Computed values

- orthorhombic IrCoTi₂La [No. 63]: PBEsol longitudinal acoustic velocity (polycrystalline average) 4.452 km s⁻¹, polycrystalline transverse sound velocity 1.926 km s⁻¹, θD^el 246.1 K
- hexagonal In₂ThF₆ [No. 189]: PBEsol volume 17 Å^3/atom
- trigonal SnMo₃S₆Se₂ [No. 156]: r2SCAN+D3(BJ) length of lattice vector a 3.307 Å, c-axis lattice parameter 24.84 Å, D_calc 5.343 g/cc, ⟨dNN⟩ 2.469 Å
- monoclinic Cu₂Te [No. 12]: rVV10 length of lattice vector a 7.967 Å, lattice constant b 3.955 Å, c-axis lattice parameter 7.572 Å, D_calc 7.194 g/cc, ⟨dNN⟩ 2.570 Å, ∠(a, c) of the conventional cell 99.73 deg [measured: Cu2Te (hexagonal, P6/mmm): density = 7.27 g/cm³]
- tetragonal Tl₄H₃F [No. 139], lattice fixed to that of K₄H₃F: PBEsol (remark: without LO-TO splitting) highest-frequency Γ mode without LO–TO splitting 372 cm⁻¹
- RbSrTlCl6 [P312]: PBEsol formation energy per atom -1.6 eV/atom
- trigonal InSrO₆I [No. 149]: PBEsol formation energy per atom -1.5 eV/atom
- ZrCo2P2 [P-3m1]: WC (remark: without LO-TO splitting) highest-frequency Γ mode without LO–TO splitting 421 cm⁻¹
- rhombohedral ZnGeN₂ [No. 166]: PBEsol electron band mass 0.42 mₑ
- Ti4Mo [I4/m]: EAM (force field) volume 17 Å^3/atom
- cubic ZnIrHfMg [No. 216], lattice fixed to that of MgTiIrZn: HSE06 (remark: without LO-TO splitting) highest-frequency Γ mode without LO–TO splitting 327 cm⁻¹
- tetragonal GeSiO₄ [No. 109], uniaxial strain ∥ [110]: -2%: rigid-ion Morse (force field) volume 9 Å^3/atom
- CsRbHgGeSe4 [I222]: SCAN+rVV10 formation energy per atom -0.8 eV/atom
- tetragonal Ag₂Co₂Ba₄CN [No. 139]: AM05 formation energy per atom -0.2 eV/atom
- Sc2GaN3 [Pmmm]: PBEsol (remark: without LO-TO splitting) highest-frequency Γ mode without LO–TO splitting 674 cm⁻¹
- monoclinic AuAgTa₁₀ [No. 12]: PET-OMat-S (machine-learned potential) bulk elastic modulus 188 GPa
- trigonal SnGe₃C₂ [No. 156], +1.6% isotropic strain within the (0001) plane: PBEsol wavenumber of the lowest-lying optical phonon at the Brillouin zone centre (negative if imaginary) 66.74 cm⁻¹
- CaZnSn [P63mc], at 0.5 GPa: PBEsol+D3(BJ) density of electronic states g(E) within roughly 0.2 eV on either side of the Fermi level 0.119 states/eV per atom
- GaBNAs [P-6m2], at 0.5 GPa: LDA calculated band gap Eg 0.2 eV
- BaPdS2O6 [C2/c], on the lattice of BaPdSe2O6: r2SCAN static relative permittivity 9
- cubic AlPt₂ [No. 225]: r2SCAN bulk elastic modulus 190 GPa
- tetragonal VCrBa₂SO₅ [No. 107]: OFR2 (remark: not the ground state) formation energy per atom -2.3 eV/atom
- monoclinic GaAl₂Zr₆C₃ [No. 12], -3% isotropic strain within the (001) plane: PBEsol (remark: without LO-TO splitting) highest-frequency Γ mode without LO–TO splitting 631 cm⁻¹
- monoclinic ZrLi₂Ag₂O₄ [No. 12]: r2SCAN formation energy per atom -1.9 eV/atom